clean amorphous Al2O3 surface, surface O atom (bonded to 3 Al; 3.2 Å below the adsorbate-free surface's top heavy atom) beside reacted HF (split into F (on Al) and H (on O)), adsorbed at an areal density of 0.90/nm² | PBEsol ΔSCF on r²SCAN+rVV10 geometries (remark: its lab check passed, but had no case like this; one small patch, and a learned potential made the glass; other products may be lower) | O 1s BE (vs. E_vac of the adsorbate-free surface, one-point calibration to experiment) 537.10 eV | O 1s binding energy shift relative to the substrate peak 0.21 eV
(101) face of alpha-cristobalite SiO2 carrying 4.9 hydroxyls per square nanometre as single silanols, O atom (in CH3O3S; bonded to S, and to Si of the surface) of the adsorbed product of the step OH* + MeSO3H → O3SMe* + H2O, adsorbed at an areal density of 0.61/nm² | r²SCAN ΔSCF on r²SCAN+rVV10 geometries (remark: its lab check passed, but had no case like this; the product may have lower forms) | O 1s BE (vs. E_vac of the adsorbate-free surface, one-point calibration to experiment) 539.29 eV | O 1s binding energy shift relative to the substrate peak 1.32 eV | initial-state contribution to the O 1s core-level shift relative to the substrate peak 1.39 eV | O 1s XPS shift due to final-state effects, measured from the substrate's own peak -0.07 eV
non-crystalline HfO2 carrying 6.7 OH per nm² of surface, O atom (bonded to H and C; donating an H bond to O) of intact adsorbed acetic acid, adsorbed at an areal density of 0.84/nm² | PBEsol ΔSCF on r²SCAN+rVV10 geometries (remark: its lab check passed, but had no case like this; one small patch, and a learned potential made the glass) | O 1s BE (vs. E_vac of the adsorbate-free surface, one-point calibration to experiment) 538.16 eV | O 1s binding energy shift relative to the substrate peak 3.64 eV